Calculated properties

At the harmonic transition-state theory on rev-vdW-DF2 level, H loss from (CH3)2NNH2* to give CH3N(CH3)NH* and H* on the N-terminated (10-11) facet of epsilon-TaN (remark: this method missed its lab check on barriers) shows a log10(k_f/s⁻¹) at 200 °C of 9.9, a log10(k_f/s⁻¹) at 300 °C of 10.5, a log10(k_f/s⁻¹) at 400 °C of 10.8, a log10 k_b (s⁻¹ per site, unit coverages) at 300 °C of -2.8 and a log10 of the reactive sticking probability at 300 °C of 0.0.
According to ωB97M-V without VV10//ωB97X-D3(BJ), gaseous RuO2(OH)2 (name: dihydroxodioxoruthenium) (remark: not checked against measurements) has a mean electronic polarisability at zero frequency of 7.94 Å^3.
At the r2SCAN+rVV10 level, a free-standing rutile (P42/mnm) GeO2(101) slab with 5 cation layers (bare) (remark: not checked against measurements) shows an avg. cation Bader charge, cation layer no. 1 from surface, avg. of both faces of 2.45 e, an avg. cation Bader charge, cation layer no. 2 from surface, avg. of both faces of 2.59 e and an avg. cation Bader charge, cation layer no. 3 from surface, avg. of both faces of 2.59 e.
At the r2SCAN+rVV10 level, a C atom (bonded to 2 H, O and C) of intact adsorbed EtOH on clean MgO(100) (coverage 0.71 per nm²) shows a C–H bond length of 1.10 Å, a C–O bond length of 1.43 Å, an internuclear distance of the carbon-carbon bond of 1.51 Å and a height along the surface normal, measured from the adsorbate-free slab's topmost heavy atom of 3.1 Å.
At the CCSD(T)//PBE0-D3(BJ) level, the gas-phase reaction cyclo[C(CH2CH3)CH2CH2CH2CH] → cyclo[C(CH2)CH2CH2CH2CH] + CH3 shows a reaction enthalpy at 298 K of 312.4 kJ/mol.
At the harmonic transition-state theory on rev-vdW-DF2 level, the reaction star-C4* → CCC* + C* on Al/Ir-terminated IrAl(110) (star-C4: three bare carbon atoms around a fourth) (remark: this method missed its lab check on barriers) shows a log10(k_f/s⁻¹) at 200 °C of 5.6, a log10(k_f/s⁻¹) at 300 °C of 7.0, a log10(k_f/s⁻¹) at 400 °C of 7.9 and a log10 k_b (s⁻¹ per site, unit coverages) at 300 °C of 0.4.
According to r2SCAN+rVV10, the reaction Sn(hfac)2* + F* + Hhfac(g) → Sn(hfac)3* + HF(g) at a top Sn atom (originally bonded to 6 F) on (001) SnF4 (1.65 nm² cell) (remark: not checked against measurements; a state may be metastable; crowded by its periodic images) has a ligand-uptake reaction energy of 1.13 eV.
According to r2SCAN+rVV10, a W atom (in C10H24N3W; bonded to 3 N, and to O of the surface) of the adsorbed product of the step O-H* + W(NtBu)2(NMe2)2 → O-W(NtBu)2(NMe2)* + HNMe2 on silanol-terminated SiO2 (α-cristobalite, (101) face) with 4.9 single ≡Si–OH sites per nm² (coverage 0.61 per nm²) (remark: the product may have lower forms) has a shortest W-N bond distance of 1.75 Å, a length of the longest tungsten–nitrogen bond of 1.94 Å, a W–O(surf) bond length of 1.91 Å and a height along the surface normal, measured from the adsorbate-free slab's topmost heavy atom of 1.5 Å.
According to r2SCAN+rVV10, perovskite SrTiO3 with 1 Zn for Ti and 2 Ta for Ti in 8 formula units (lowest arrangement found, stress-free, space group P1, pseudocubic axes a ≤ b ≤ c) (remark: this method missed its lab check; the cell is polar, so this may be a frozen ferroelectric's response; its symmetry isn't settled; omits the quantum motion that keeps real SrTiO3 non-polar) has a soft-mode frequency (E ∥ a) of 94 1/cm, a frequency of the soft mode polarized along b of 20 1/cm, a soft-mode frequency ω_s in the c direction of 144 1/cm, a relative contribution of the soft mode to the lattice dielectric constant along a of 0.35, a soft-mode fraction of the ionic dielectric constant along b of 0.12 and a c-axis soft-mode contribution normalized to the c-axis ionic dielectric constant of 0.17.
At the HSE06 (relaxed in HSE06) level, an O vacancy in amorphous In-Zn oxide (In:Zn = 1:5) (150-atom sample no. 3) (remark: a learned potential made the glass; not checked against measurements; corrected for the glass's own relaxation; a lower path may be missing) shows a percolation barrier for migration, referenced to the deepest site, charge +2 of 1.32 eV.
At the DFT (PBEsol) level, the Cu(111)/Si-terminated 3C-SiC(111) coincidence interface containing In (one solute atom per 0.72 nm², matched at 13:9 surface cells, rotated by 13.9°, SiC strained by -1.4% and -1.4%) (remark: the same calculation in r2SCAN missed its lab check; an idealized interface, with no sites tried inside the SiC; the conductor would break within itself first) shows a Rice-Wang change in work of separation per solute atom, solute on the Cu fracture surface (negative if embrittling) of -1.14 eV.
At the RPBE on rescaled r2SCAN geometries level, a free-standing (0001) slab, 0.8 nm thick, of MoP (molybdenum phosphide) (No. 187) (5 atomic layers, both faces P-terminated, 300 K, current along [1-100]) (remark: not checked against measurements) shows a ballistic conductance per unit width at E − E_F = -0.2 eV of 10.9 G₀/nm, a ballistic conductance per unit width at E − E_F = -0.1 eV of 10.8 G₀/nm, a ballistic conductance per unit width at E − E_F = +0.1 eV of 5.44 G₀/nm and a ballistic conductance per unit width at E − E_F = +0.2 eV of 3.71 G₀/nm.